According to PBEsol, the (11-20) surface of Sn2SeTe [R-3m] (6.5 Å film) has a work function of 4.32 eV.